{"formula": "Ni5PbSi", "sg": "P4/mmm, no. 123", "case": "on the lattice of Ni5GeSi", "xc": "r²SCAN+rVV10", "mean density of states in a window of roughly ±0.2 eV centred on EF [states/eV per atom]": 0.196}
{"formula": "CrMoIr2", "sg": "P2/m, no. 10", "xc": "optB88-vdW", "mean density of states in a window of roughly ±0.2 eV centred on EF [states/eV per atom]": 0.802}
{"formula": "PdNi2Al", "sg": "P4/mmm, no. 123", "xc": "v2-sregTM", "mean density of states in a window of roughly ±0.2 eV centred on EF [states/eV per atom]": 0.670, "Fermi velocity averaged over the Fermi surface [10⁵ m/s]": 3.066, "spin polarization P close to the Fermi level [%]": -61.31, "maximum site-projected spin moment [Bohr magnetons]": 0.380}
{"formula": "CoPtNiSi3", "sg": "Pmm2, no. 25", "case": "-3.6% uniaxial strain along [100]", "xc": "DFT (LDA)", "mean density of states in a window of roughly ±0.2 eV centred on EF [states/eV per atom]": 0.551}
{"formula": "Zr4CrN5", "sg": "R-3m, no. 166", "case": "+3.6% uniaxial strain along [0001], other dimensions held", "xc": "TASK", "mean density of states in a window of roughly ±0.2 eV centred on EF [states/eV per atom]": 0.331, "spin polarization P close to the Fermi level [%]": 4.48, "maximum site-projected spin moment [Bohr magnetons]": 2.951}
{"formula": "NbCoNiAl", "sg": "F-43m", "case": "-1.5% biaxial strain in the (001) plane, other dimensions held", "xc": "DFT-PBEsol", "mean density of states in a window of roughly ±0.2 eV centred on EF [states/eV per atom]": 1.017, "Fermi velocity averaged over the Fermi surface [10⁵ m/s]": 2.089, "spin polarization P close to the Fermi level [%]": -17.80, "maximum site-projected spin moment [Bohr magnetons]": 0.391, "magnetocrystalline anisotropy energy E_MCA (positive favors an easy axis) [meV/atom]": -0.004, "magnetocrystalline anisotropy energy per unit volume (positive values favor an easy axis) [MJ/m³]": -0.046}
{"formula": "Ba2CoPtN", "sg": "P4/mmm, no. 123", "xc": "revTPSS", "remark": "not the ground state; doubtful", "mean density of states in a window of roughly ±0.2 eV centred on EF [states/eV per atom]": 0.452}
{"formula": "TiCoCu", "sg": "I4mm, no. 107", "case": "+2.4% biaxial strain in the (001) plane, other dimensions held", "xc": "DFT-PBEsol", "mean density of states in a window of roughly ±0.2 eV centred on EF [states/eV per atom]": 0.817, "Fermi velocity averaged over the Fermi surface [10⁵ m/s]": 2.036, "spin polarization P close to the Fermi level [%]": -19.67, "maximum site-projected spin moment [Bohr magnetons]": 0.547, "average in-plane stress (tensile positive) [GPa]": 8.380}
{"formula": "HfTi2Ga4", "sg": "Immm", "xc": "DFT (r2SCAN)", "mean density of states in a window of roughly ±0.2 eV centred on EF [states/eV per atom]": 0.445}
{"formula": "ScTe4", "sg": "P4/mcc", "xc": "OFR2", "remark": "doubtful", "mean density of states in a window of roughly ±0.2 eV centred on EF [states/eV per atom]": 0.350}
{"formula": "NbPt6Sn", "sg": "P4/mmm, no. 123", "xc": "SCAN+rVV10", "mean density of states in a window of roughly ±0.2 eV centred on EF [states/eV per atom]": 0.588}
{"formula": "NbPtIn", "sg": "P-62m, no. 189", "xc": "WC", "mean density of states in a window of roughly ±0.2 eV centred on EF [states/eV per atom]": 0.782}
{"formula": "YPdMn", "sg": "Pmma, no. 51", "xc": "OFR2", "remark": "not the ground state; doubtful", "mean density of states in a window of roughly ±0.2 eV centred on EF [states/eV per atom]": 0.709}
{"formula": "HgPb2SnTe4", "sg": "P2/m, no. 10", "xc": "hybrid DFT (HSE06)", "mean density of states in a window of roughly ±0.2 eV centred on EF [states/eV per atom]": 0.148}
{"formula": "CaYCu2Ga4", "sg": "Amm2, no. 38", "xc": "MS0", "mean density of states in a window of roughly ±0.2 eV centred on EF [states/eV per atom]": 0.292}
{"formula": "Ir2Pt", "sg": "P-3m1, no. 164", "xc": "WC", "mean density of states in a window of roughly ±0.2 eV centred on EF [states/eV per atom]": 1.135, "Fermi velocity averaged over the Fermi surface [10⁵ m/s]": 4.879}
{"formula": "TaWMo4CuIr", "sg": "Pmm2, no. 25", "case": "+2% biaxial strain in the (010) plane", "xc": "HISS", "remark": "doubtful: the average over energy may be far from the value at the Fermi level itself, and can even change the other way", "mean density of states in a window of roughly ±0.2 eV centred on EF [states/eV per atom]": 0.598}
{"formula": "Ca2LiAuIn4", "sg": "Amm2, no. 38", "case": "on the lattice of Sr2LiAuIn4", "xc": "HLE17", "mean density of states in a window of roughly ±0.2 eV centred on EF [states/eV per atom]": 0.445}
{"formula": "Ag5PdAl", "sg": "P1, no. 1", "case": "at 4 GPa", "xc": "DFT (LDA)", "mean density of states in a window of roughly ±0.2 eV centred on EF [states/eV per atom]": 0.303}
{"formula": "PdAuP2", "sg": "P-3m1, no. 164", "case": "at 2 GPa", "xc": "DFT (r2SCAN)", "mean density of states in a window of roughly ±0.2 eV centred on EF [states/eV per atom]": 0.426, "Fermi velocity averaged over the Fermi surface [10⁵ m/s]": 6.361, "C11 [GPa]": 168.1, "C12 [GPa]": 132.5, "C13 [GPa]": 107.5, "C33 [GPa]": 259.0}
{"formula": "Hf3Al5", "sg": "Pmmm, no. 47", "xc": "OFR2", "mean density of states in a window of roughly ±0.2 eV centred on EF [states/eV per atom]": 0.474}
{"formula": "Ga4NAs2Sb", "sg": "R3m, no. 160", "xc": "MS-PBEl", "mean density of states in a window of roughly ±0.2 eV centred on EF [states/eV per atom]": 0.090}
{"formula": "TiPd2Ag4", "sg": "C2/m, no. 12", "case": "+1% uniaxial strain along [010]", "xc": "DFT-PBEsol", "mean density of states in a window of roughly ±0.2 eV centred on EF [states/eV per atom]": 0.488, "strain energy [meV/atom]": 0.222, "uniaxial stress (+ tensile, − compressive) [GPa]": 0.506}
{"formula": "Si2BGe", "sg": "C2/m, no. 12", "xc": "LAK", "remark": "doubtful: a label or description may not fit the structure that was computed", "mean density of states in a window of roughly ±0.2 eV centred on EF [states/eV per atom]": 0.407}